Relaxed structures from a DFT study of these cases:
- interstitial N in Al3Ti (I4/mmm)
- interstitial N next to a vacancy of Ti in Al3Ti (I4/mmm)
- interstitial N next to a vacancy of Al in Al3Ti (I4/mmm)

They can include metastable forms and reference structures, such as a clean host or a free molecule. Learned potentials proposed many of the starting structures, and made any amorphous part.

A periodic cell (Al192NTi64), relaxed in r2SCAN:
257
Lattice="0 0 17.1116 0 15.3065 8.5558 -15.3065 0 8.5558" pbc="T T T"
Al -1.913 0 2.212
Al -7.658 0 4.285
Al -3.846 0 4.305
Ti -1.913 1.904 4.259
Al -3.826 3.825 4.282
Al 0 3.825 4.282
Ti -1.913 5.741 4.278
Al 0 7.653 4.278
Al -9.567 0 6.418
Al -5.744 0 6.42
Al -1.913 0 6.416
Al -7.654 1.915 6.418
Al -3.827 1.915 6.416
Al 0.001 1.915 6.416
Al -5.74 3.828 6.417
Al -1.913 3.827 6.415
Al -3.826 5.74 6.417
Al -0.001 5.74 6.417
Al -1.913 7.655 6.418
Ti -15.233 0 8.556
Ti -11.485 0 8.556
Ti -7.652 0 8.556
Ti -3.825 0 8.556
Ti -0.002 0 8.556
Al -13.357 1.943 8.556
Al -9.565 1.915 8.556
Al -5.74 1.914 8.556
Al -1.913 1.913 8.556
Ti -11.468 3.839 8.556
Ti -7.652 3.829 8.556
Ti -3.825 3.825 8.556
Ti -0.002 3.825 8.556
Al -9.563 5.744 8.556
Al -5.737 5.741 8.556
Al -1.913 5.74 8.556
Ti -7.653 7.653 8.556
Ti -3.824 7.656 8.556
Ti -0.003 7.656 8.556
Al -5.742 9.563 8.556
Al -1.913 9.576 8.556
Al -1.913 13.337 8.556
Al -13.367 0 10.708
Al -9.567 0 10.694
Al -5.744 0 10.691
Al -1.913 0 10.696
Al -15.271 1.925 10.712
Al -11.471 1.92 10.698
Al -7.654 1.915 10.694
Al -3.827 1.915 10.695
Al 0.001 1.915 10.695
Al -13.381 3.837 10.696
Al -9.563 3.832 10.695
Al -5.74 3.828 10.694
Al -1.913 3.827 10.697
Al -11.476 5.745 10.695
Al -7.651 5.743 10.695
Al -3.826 5.74 10.695
Al -0.001 5.74 10.695
Al -9.567 7.653 10.695
Al -5.738 7.653 10.695
Al -1.913 7.655 10.694
Al -7.657 9.561 10.695
Al -3.829 9.567 10.696
Al -5.752 11.469 10.696
Al -1.913 11.475 10.699
Al -3.862 13.381 10.712
Al -11.475 0 12.84
Al -7.658 0 12.827
Al -3.846 0 12.807
Ti -13.386 1.916 12.835
Ti -9.567 1.916 12.834
Ti -5.747 1.916 12.832
Al -11.477 3.831 12.838
Al -7.656 3.831 12.829
Al -3.826 3.825 12.829
Al 0 3.825 12.829
Ti -13.395 5.739 12.833
Ti -9.567 5.743 12.834
Ti -5.738 5.739 12.834
Ti -1.913 5.741 12.834
Al -11.481 7.653 12.834
Al -7.652 7.653 12.834
Al -3.827 7.653 12.834
Al 0 7.653 12.834
Ti -13.395 9.567 12.834
Ti -9.567 9.563 12.834
Ti -5.738 9.567 12.833
Ti -1.913 9.566 12.834
Al -11.477 11.476 12.829
Al -7.656 11.476 12.838
Al -3.826 11.482 12.838
Al 0 11.482 12.838
Ti -9.567 13.39 12.834
Ti -5.747 13.39 12.835
Ti -1.913 13.403 12.814
Al -15.287 0 12.861
Ti -1.913 1.904 12.853
Al -1.913 0 14.9
Al -13.389 0 14.976
Al -9.566 0 14.973
Al -5.766 0 14.959
Al -11.479 1.915 14.974
Al -7.662 1.92 14.969
Al -3.862 1.925 14.955
Al -13.393 3.828 14.973
Al -9.57 3.832 14.972
Al -5.752 3.837 14.972
Al -1.913 3.831 14.969
Al -11.482 5.743 14.973
Al -7.657 5.745 14.972
Al -3.829 5.739 14.972
Al -13.395 7.653 14.973
Al -9.567 7.653 14.972
Al -5.738 7.653 14.973
Al -1.913 7.651 14.974
Al -15.304 9.567 14.972
Al -11.476 9.561 14.972
Al -7.651 9.564 14.973
Al -3.826 9.566 14.973
Al -0.001 9.566 14.973
Al -13.381 11.469 14.972
Al -9.563 11.475 14.972
Al -5.74 11.479 14.973
Al -1.913 11.479 14.97
Al -11.471 13.386 14.969
Al -7.654 13.391 14.974
Al -3.827 13.391 14.972
Al 0.001 13.391 14.972
Ti -11.481 0 17.112
Ti -7.648 0 17.112
Ti -3.9 0 17.112
N -1.913 0 17.112
Al -13.393 1.914 17.112
Al -9.568 1.915 17.112
Al -5.776 1.943 17.112
Al -1.913 1.97 17.112
Ti -11.481 3.829 17.112
Ti -7.665 3.839 17.112
Ti -3.836 3.82 17.112
Al -13.396 5.741 17.112
Al -9.57 5.744 17.112
Al -5.742 5.743 17.112
Al -1.913 5.731 17.112
Ti -11.481 7.653 17.112
Ti -7.653 7.654 17.112
Ti -3.824 7.651 17.112
Ti -0.003 7.651 17.112
Al -13.391 9.563 17.112
Al -9.563 9.562 17.112
Al -5.737 9.566 17.112
Al -1.913 9.566 17.112
Ti -15.297 11.487 17.112
Ti -11.468 11.467 17.112
Ti -7.652 11.478 17.112
Ti -3.825 11.481 17.112
Ti -0.002 11.481 17.112
Al -13.357 13.364 17.112
Al -9.565 13.392 17.112
Al -5.74 13.393 17.112
Al -1.913 13.393 17.112
Al -13.389 0 19.247
Al -9.566 0 19.25
Al -11.479 1.915 19.249
Al -1.913 7.651 19.25
Al -7.654 13.391 19.249
Al -5.766 0 19.264
Al -7.662 1.92 19.254
Al -3.862 1.925 19.268
Al -13.393 3.828 19.25
Al -9.57 3.832 19.251
Al -5.752 3.837 19.252
Al -1.913 3.831 19.254
Al -11.482 5.743 19.25
Al -7.657 5.745 19.251
Al -3.829 5.739 19.251
Al -13.395 7.653 19.251
Al -9.567 7.653 19.251
Al -5.738 7.653 19.251
Al -15.304 9.567 19.251
Al -11.476 9.561 19.251
Al -7.651 9.564 19.25
Al -3.826 9.566 19.251
Al -0.001 9.566 19.251
Al -13.381 11.469 19.252
Al -9.563 11.475 19.251
Al -5.74 11.479 19.25
Al -1.913 11.479 19.253
Al -15.271 13.381 19.268
Al -11.471 13.386 19.254
Al -3.827 13.391 19.251
Al 0.001 13.391 19.251
Al -15.287 0 21.362
Al -11.475 0 21.383
Ti -13.386 1.916 21.388
Ti -9.567 1.916 21.39
Ti -5.747 1.916 21.391
Al -11.477 3.831 21.385
Al -7.656 3.831 21.394
Ti -13.395 5.739 21.39
Ti -9.567 5.743 21.39
Ti -5.738 5.739 21.389
Al -11.481 7.653 21.39
Al -7.652 7.653 21.39
Al -3.827 7.653 21.39
Ti -13.395 9.567 21.389
Ti -9.567 9.563 21.39
Ti -5.738 9.567 21.39
Ti -1.913 9.566 21.39
Al -11.477 11.476 21.394
Al -7.656 11.476 21.385
Al -3.826 11.482 21.385
Al 0 11.482 21.385
Ti -13.386 13.39 21.391
Ti -9.567 13.39 21.39
Ti -5.747 13.39 21.388
Ti -1.913 13.403 21.409
Al -13.367 0 23.515
Al -15.271 1.925 23.511
Al -11.471 1.92 23.525
Al -13.381 3.837 23.527
Al -9.563 3.832 23.528
Al -15.304 5.739 23.528
Al -11.476 5.745 23.528
Al -7.651 5.743 23.529
Al -13.395 7.653 23.528
Al -9.567 7.653 23.528
Al -5.738 7.653 23.528
Al -11.482 9.564 23.529
Al -7.657 9.561 23.528
Al -3.829 9.567 23.528
Al -13.393 11.479 23.529
Al -9.57 11.475 23.528
Al -5.752 11.469 23.527
Al -1.913 11.475 23.525
Al -11.479 13.391 23.53
Al -7.662 13.386 23.525
Al -3.862 13.381 23.511
Ti -15.297 3.82 25.667
Al -13.391 5.743 25.667
Ti -11.481 7.654 25.667
Al -13.396 9.566 25.667
Al -9.57 9.562 25.667
Ti -11.481 11.478 25.667
Ti -7.665 11.467 25.667
Ti -3.836 11.487 25.667
Al -13.393 13.393 25.667
Al -9.568 13.392 25.667
Al -5.776 13.364 25.667
Al -15.304 5.739 27.807
Al -13.395 7.653 27.807
Al -11.482 9.564 27.806
Al -13.393 11.479 27.806
Al -9.57 11.475 27.807
Al -11.479 13.391 27.805
Al -7.662 13.386 27.81
Ti -13.386 13.39 29.944
Al -15.271 13.381 32.067

A periodic cell (Al192NTi63), relaxed in r2SCAN:
256
Lattice="0 0 17.1116 0 15.3065 8.5558 -15.3065 0 8.5558" pbc="T T T"
Al -1.959 0 2.158
Al -0.037 1.992 2.176
Al -3.835 0 4.271
Al -0.019 0 4.251
Ti -1.917 1.915 4.268
Al -3.829 3.829 4.279
Al -0.001 3.834 4.278
Al -0.001 7.653 4.278
Al -9.539 0 6.405
Al -5.741 0 6.417
Al -1.915 0 6.412
Al -7.644 1.921 6.414
Al -3.827 1.911 6.415
Al -0.001 1.911 6.408
Al -5.736 3.831 6.415
Al -1.91 3.827 6.414
Al -3.826 5.741 6.416
Al 0 5.742 6.416
Al -1.914 7.653 6.417
Al -0.004 9.566 6.414
N -13.423 0 8.556
Ti -11.41 0 8.556
Ti -7.66 0 8.556
Ti -3.823 0 8.556
Al -9.531 1.943 8.556
Al -5.737 1.914 8.556
Al -1.911 1.911 8.556
Ti -11.495 3.797 8.556
Ti -7.641 3.838 8.556
Ti -3.822 3.826 8.556
Al -9.571 5.737 8.556
Al -5.736 5.743 8.556
Al -1.911 5.739 8.556
Ti -3.827 7.653 8.556
Ti 0 7.653 8.556
Al -5.738 9.57 8.556
Al -1.921 9.563 8.556
Ti -3.811 11.497 8.556
Ti -0.021 11.461 8.556
Al -1.809 13.494 8.556
Al -13.389 0 10.697
Al -9.539 0 10.707
Al -5.741 0 10.695
Al -1.915 0 10.7
Al -11.442 1.928 10.698
Al -7.644 1.921 10.697
Al -3.827 1.911 10.697
Al -0.001 1.911 10.704
Al -13.385 3.836 10.685
Al -9.557 3.835 10.693
Al -5.736 3.831 10.696
Al -1.91 3.827 10.697
Al -11.478 5.741 10.694
Al -7.652 5.744 10.694
Al -3.826 5.741 10.695
Al 0 5.742 10.695
Al -9.568 7.653 10.693
Al -5.742 7.654 10.694
Al -1.914 7.653 10.695
Al -7.655 9.567 10.692
Al -3.834 9.558 10.694
Al -0.004 9.566 10.698
Al -5.742 11.479 10.693
Al -1.94 11.462 10.69
Al -0.037 13.314 10.731
Al -3.829 13.385 10.687
Al -11.462 0 12.824
Al -7.649 0 12.839
Al -3.835 0 12.841
Ti -13.401 1.896 12.784
Ti -9.559 1.917 12.834
Ti -5.743 1.917 12.833
Ti -1.917 1.915 12.844
Al -11.484 3.822 12.833
Al -7.652 3.831 12.84
Al -3.829 3.829 12.832
Al -0.001 3.834 12.834
Ti -13.391 5.747 12.836
Ti -9.57 5.738 12.833
Ti -5.741 5.742 12.834
Ti -1.916 5.746 12.831
Al -11.476 7.653 12.834
Al -7.656 7.653 12.834
Al -3.831 7.653 12.834
Al -0.001 7.653 12.834
Ti -13.391 9.559 12.832
Ti -9.57 9.569 12.834
Ti -5.741 9.564 12.834
Ti -1.916 9.56 12.836
Al -7.652 11.476 12.828
Al -3.829 11.477 12.835
Al -0.001 11.472 12.833
Ti -9.559 13.39 12.834
Ti -5.743 13.389 12.835
Ti -1.917 13.391 12.823
Al -0.019 0 12.861
Al -0.037 1.992 14.936
Al -13.395 0 14.958
Al -9.567 0 14.971
Al -5.736 0 14.973
Al -1.959 0 14.954
Al -11.482 1.909 14.965
Al -7.652 1.913 14.974
Al -3.829 1.922 14.981
Al -13.397 3.826 14.967
Al -9.569 3.825 14.972
Al -5.742 3.828 14.974
Al -1.94 3.845 14.978
Al -11.481 5.738 14.972
Al -7.655 5.739 14.975
Al -3.834 5.748 14.973
Al -0.004 5.741 14.969
Al -13.393 7.655 14.974
Al -9.568 7.653 14.974
Al -5.742 7.653 14.974
Al -1.914 7.653 14.973
Al -11.478 9.566 14.974
Al -7.652 9.562 14.974
Al -3.826 9.565 14.972
Al 0 9.565 14.972
Al -13.385 11.471 14.982
Al -9.557 11.471 14.975
Al -5.736 11.476 14.971
Al -1.91 11.479 14.97
Al -11.442 13.378 14.97
Al -7.644 13.385 14.97
Al -3.827 13.395 14.97
Al -0.001 13.396 14.964
Ti -15.305 0 17.112
Ti -11.484 0 17.112
Ti -7.657 0 17.112
Ti -3.828 0 17.112
Al -1.809 1.812 17.112
Al -13.396 1.909 17.112
Al -9.57 1.912 17.112
Al -5.735 1.911 17.112
Ti -15.304 3.824 17.112
Ti -11.486 3.82 17.112
Ti -7.653 3.824 17.112
Ti -3.811 3.81 17.112
Ti -0.021 3.845 17.112
Al -13.394 5.739 17.112
Al -9.57 5.737 17.112
Al -5.738 5.736 17.112
Al -1.921 5.743 17.112
Ti -11.483 7.653 17.112
Ti -7.655 7.652 17.112
Ti -3.827 7.654 17.112
Ti 0 7.654 17.112
Al -13.393 9.573 17.112
Al -9.571 9.57 17.112
Al -5.736 9.563 17.112
Al -1.911 9.568 17.112
Ti -11.495 11.51 17.112
Ti -7.641 11.469 17.112
Ti -3.822 11.481 17.112
Al -13.527 13.401 17.112
Al -9.531 13.364 17.112
Al -5.737 13.393 17.112
Al -1.911 13.395 17.112
Al -7.652 1.913 19.25
Al -3.829 1.922 19.243
Al -5.742 3.828 19.249
Al -1.94 3.845 19.246
Al -7.655 5.739 19.248
Al -3.834 5.748 19.25
Al -13.393 7.655 19.249
Al -9.568 7.653 19.249
Al -5.742 7.653 19.25
Al -11.478 9.566 19.249
Al -7.652 9.562 19.25
Al -13.385 11.471 19.241
Al -9.557 11.471 19.248
Al -13.395 0 19.265
Al -9.567 0 19.253
Al -5.736 0 19.25
Al -11.482 1.909 19.258
Al -13.397 3.826 19.257
Al -9.569 3.825 19.251
Al -11.481 5.738 19.251
Al -0.004 5.741 19.254
Al -1.914 7.653 19.251
Al -3.826 9.565 19.251
Al 0 9.565 19.251
Al -5.736 11.476 19.252
Al -1.91 11.479 19.253
Al -11.442 13.378 19.253
Al -7.644 13.385 19.253
Al -3.827 13.395 19.253
Al -0.001 13.396 19.259
Ti -13.401 13.41 21.34
Al -11.462 0 21.399
Al -7.649 0 21.384
Ti -13.401 1.896 21.439
Ti -9.559 1.917 21.39
Ti -5.743 1.917 21.391
Al -11.484 3.822 21.39
Al -7.652 3.831 21.383
Ti -13.391 5.747 21.388
Ti -9.57 5.738 21.39
Ti -5.741 5.742 21.39
Ti -1.916 5.746 21.392
Al -11.476 7.653 21.39
Al -7.656 7.653 21.39
Al -3.831 7.653 21.39
Ti -13.391 9.559 21.391
Ti -9.57 9.569 21.389
Ti -5.741 9.564 21.389
Ti -1.916 9.56 21.387
Al -11.484 11.485 21.389
Al -7.652 11.476 21.396
Al -3.829 11.477 21.388
Al -0.001 11.472 21.39
Ti -9.559 13.39 21.389
Ti -5.743 13.389 21.388
Ti -1.917 13.391 21.4
Al -13.389 0 23.526
Al -11.442 1.928 23.526
Al -13.385 3.836 23.538
Al -9.557 3.835 23.531
Al -11.478 5.741 23.53
Al -7.652 5.744 23.529
Al -13.393 7.651 23.53
Al -9.568 7.653 23.53
Al -5.742 7.654 23.529
Al -11.481 9.568 23.528
Al -7.655 9.567 23.531
Al -3.834 9.558 23.529
Al -13.397 11.48 23.522
Al -9.569 11.481 23.528
Al -5.742 11.479 23.53
Al -1.94 11.462 23.533
Al -0.037 13.314 23.492
Al -11.482 13.397 23.521
Al -7.652 13.393 23.529
Al -3.829 13.385 23.536
Al -13.527 1.906 25.667
Al -13.393 5.734 25.667
Ti -11.483 7.653 25.667
Ti -7.655 7.655 25.667
Al -13.394 9.568 25.667
Al -9.57 9.57 25.667
Ti -15.304 11.483 25.667
Ti -11.486 11.486 25.667
Ti -7.653 11.482 25.667
Al -13.396 13.398 25.667
Al -9.57 13.394 25.667
Al -5.735 13.395 25.667
Al -13.393 7.651 27.805
Al -11.481 9.568 27.807
Al -13.397 11.48 27.812
Al -9.569 11.481 27.807
Al -11.482 13.397 27.814
Al -7.652 13.393 27.805
Al -11.484 11.485 29.946
Ti -13.401 13.41 29.995

A periodic cell (Al191NTi64), relaxed in r2SCAN:
256
Lattice="0 0 17.1116 0 15.3065 8.5558 -15.3065 0 8.5558" pbc="T T T"
Al 0 1.911 2.136
Ti -5.74 1.914 4.279
Ti -1.913 1.906 4.271
Al -3.825 3.824 4.275
Al -0.002 3.824 4.275
Ti -1.913 5.74 4.279
Al -9.565 0.003 6.416
Al -5.739 0.001 6.416
Al -7.652 1.914 6.417
Al -3.825 1.911 6.415
Al -0.001 1.911 6.415
Al -5.738 3.825 6.416
Al -1.913 3.826 6.416
Al -3.829 5.739 6.415
Al -1.913 7.647 6.415
Ti -15.278 0.018 8.556
Ti -11.48 0.005 8.556
Ti -7.654 0 8.556
Al -13.379 1.928 8.556
Al -9.565 1.916 8.556
Al -5.738 1.913 8.556
Al -1.913 1.913 8.556
Ti -11.477 3.832 8.556
Ti -7.654 3.825 8.556
Ti -3.825 3.828 8.556
Ti -0.002 3.828 8.556
Al -9.57 5.738 8.556
Al -5.745 5.734 8.556
Al -1.913 5.744 8.556
Ti -7.666 7.641 8.556
Ti -3.843 7.652 8.556
Al -1.913 9.472 8.556
N -1.913 11.431 8.556
Al -1.913 15.28 10.65
Al -13.374 0.015 10.694
Al -9.565 0.003 10.695
Al -5.739 0.001 10.696
Al -11.474 1.921 10.696
Al -7.652 1.914 10.694
Al -3.825 1.911 10.697
Al -0.001 1.911 10.697
Al -13.395 3.827 10.696
Al -9.566 3.828 10.696
Al -5.738 3.825 10.696
Al -1.913 3.826 10.695
Al -11.484 5.739 10.695
Al -7.656 5.736 10.696
Al -3.829 5.739 10.697
Al -9.57 7.65 10.696
Al -5.75 7.644 10.697
Al -1.913 7.647 10.696
Al -7.662 9.56 10.698
Al -3.854 9.557 10.708
Al -5.766 11.477 10.704
Al -1.913 11.549 10.652
Al -3.876 13.412 10.696
Al -11.477 0.004 12.835
Al -7.657 0.004 12.832
Ti -13.393 1.914 12.834
Ti -9.567 1.917 12.834
Ti -5.74 1.914 12.833
Ti -1.913 1.906 12.841
Al -11.481 3.828 12.835
Al -7.652 3.828 12.832
Al -3.825 3.824 12.837
Al -0.002 3.824 12.837
Ti -13.397 5.741 12.834
Ti -9.567 5.738 12.834
Ti -5.736 5.741 12.833
Ti -1.913 5.74 12.833
Al -11.479 7.65 12.829
Al -7.655 7.65 12.838
Al -3.824 7.657 12.836
Al -0.003 7.657 12.836
Ti -13.391 9.565 12.833
Ti -9.567 9.564 12.834
Ti -5.743 9.565 12.834
Ti -1.913 9.584 12.801
Al -11.475 11.479 12.83
Al -7.658 11.479 12.838
Al -3.839 11.488 12.829
Ti -9.567 13.395 12.834
Ti -5.748 13.398 12.834
Ti -1.913 13.388 12.792
Al -3.827 15.303 12.82
Al 0 15.303 12.82
Al -13.395 0.001 14.971
Al -9.568 0.003 14.972
Al -5.759 0.015 14.974
Al -11.481 1.914 14.973
Al -7.659 1.921 14.971
Al -3.826 1.911 14.976
Al 0 1.911 14.976
Al -13.395 3.825 14.972
Al -9.567 3.828 14.972
Al -5.738 3.827 14.972
Al -1.913 3.823 14.973
Al -15.304 5.739 14.971
Al -11.477 5.736 14.971
Al -7.649 5.739 14.973
Al -3.823 5.739 14.972
Al -0.003 5.739 14.972
Al -13.383 7.644 14.97
Al -9.563 7.65 14.972
Al -5.737 7.654 14.973
Al -1.913 7.655 14.968
Al -15.279 9.557 14.959
Al -11.471 9.56 14.969
Al -7.652 9.567 14.973
Al -3.824 9.57 14.966
Al -0.003 9.57 14.966
Al -13.367 11.477 14.964
Al -9.567 11.481 14.973
Al -5.739 11.481 14.971
Al -1.913 11.483 14.959
Al -11.473 13.398 14.97
Al -7.653 13.395 14.972
Al -3.826 13.396 14.966
Al -0.001 13.396 14.966
Al -1.913 15.305 14.964
Ti -11.48 0 17.112
Ti -7.653 0.005 17.112
Ti -3.855 0.018 17.112
Al -13.395 1.913 17.112
Al -9.568 1.916 17.112
Al -5.754 1.928 17.112
Al -1.913 1.878 17.112
Ti -11.479 3.825 17.112
Ti -7.656 3.832 17.112
Ti -3.82 3.815 17.112
Ti -0.006 3.815 17.112
Al -13.388 5.734 17.112
Al -9.563 5.738 17.112
Al -5.735 5.74 17.112
Al -1.913 5.738 17.112
Ti -11.467 7.641 17.112
Ti -15.29 7.652 17.112
Ti -7.65 7.653 17.112
Ti -3.822 7.656 17.112
Ti -0.004 7.656 17.112
Al -13.355 9.536 17.112
Al -9.564 9.567 17.112
Al -5.736 9.568 17.112
Al -1.913 9.57 17.112
Ti -15.262 11.446 17.112
Ti -11.487 11.482 17.112
Ti -7.65 11.481 17.112
Ti -3.822 11.483 17.112
Ti -0.004 11.483 17.112
Al -13.399 13.409 17.112
Al -9.567 13.393 17.112
Al -5.738 13.394 17.112
Al -1.913 13.394 17.112
Ti -3.824 15.304 17.112
Ti -0.003 15.304 17.112
Al -5.759 0.015 19.249
Al -3.826 1.911 19.248
Al -13.395 0.001 19.252
Al -9.568 0.003 19.251
Al -11.481 1.914 19.25
Al -7.659 1.921 19.252
Al -13.395 3.825 19.251
Al -9.567 3.828 19.251
Al -5.738 3.827 19.252
Al -1.913 3.823 19.251
Al -15.304 5.739 19.252
Al -11.477 5.736 19.252
Al -7.649 5.739 19.251
Al -3.823 5.739 19.251
Al -0.003 5.739 19.251
Al -13.383 7.644 19.253
Al -9.563 7.65 19.251
Al -5.737 7.654 19.25
Al -1.913 7.655 19.255
Al -15.279 9.557 19.264
Al -11.471 9.56 19.254
Al -7.652 9.567 19.25
Al -3.824 9.57 19.257
Al -0.003 9.57 19.257
Al -13.367 11.477 19.26
Al -9.567 11.481 19.25
Al -5.739 11.481 19.252
Al -1.913 11.483 19.264
Al -15.257 13.412 19.251
Al -11.473 13.398 19.253
Al -7.653 13.395 19.251
Al -3.826 13.396 19.258
Al -0.001 13.396 19.258
Al -1.913 15.305 19.259
Al -11.477 0.004 21.388
Al -7.657 0.004 21.391
Ti -13.393 1.914 21.389
Ti -9.567 1.917 21.39
Al -11.481 3.828 21.388
Al -7.652 3.828 21.391
Ti -13.397 5.741 21.389
Ti -9.567 5.738 21.39
Ti -5.736 5.741 21.39
Al -11.479 7.65 21.394
Al -7.655 7.65 21.385
Al -3.824 7.657 21.387
Al -0.003 7.657 21.387
Ti -13.391 9.565 21.39
Ti -9.567 9.564 21.39
Ti -5.743 9.565 21.389
Ti -1.913 9.584 21.422
Al -15.294 11.488 21.384
Al -11.475 11.479 21.394
Al -7.658 11.479 21.386
Al -3.839 11.488 21.395
Ti -13.385 13.398 21.39
Ti -9.567 13.395 21.39
Ti -5.748 13.398 21.389
Ti -1.913 13.388 21.431
Al -3.827 15.303 21.403
Al 0 15.303 21.403
Al -13.374 0.015 23.53
Al -11.474 1.921 23.527
Al -13.395 3.827 23.527
Al -9.566 3.828 23.528
Al -11.484 5.739 23.528
Al -7.656 5.736 23.527
Al -9.57 7.65 23.528
Al -5.75 7.644 23.526
Al -13.396 7.654 23.529
Al -11.481 9.567 23.529
Al -7.662 9.56 23.525
Al -3.854 9.557 23.515
Al -13.395 11.481 23.527
Al -9.566 11.481 23.529
Al -5.766 11.477 23.519
Al -11.48 13.395 23.528
Al -7.66 13.398 23.526
Al -3.876 13.412 23.528
Al -1.913 11.549 23.571
Al -1.913 15.28 23.574
Al -13.398 5.74 25.667
Ti -11.484 7.653 25.667
Al -5.778 9.536 25.667
Al -13.397 9.568 25.667
Al -9.569 9.567 25.667
Ti -3.871 11.446 25.667
Ti -11.483 11.481 25.667
Ti -7.646 11.482 25.667
Al -13.395 13.394 25.667
Al -9.566 13.393 25.667
Al -5.735 13.409 25.667
Al -13.396 7.654 27.806
Al -11.481 9.567 27.806
Al -13.395 11.481 27.808
Al -9.566 11.481 27.806
Al -11.48 13.395 27.807
Al -7.66 13.398 27.809
Ti -13.385 13.398 29.945
Al -15.294 11.488 29.951
Al -15.257 13.412 32.084
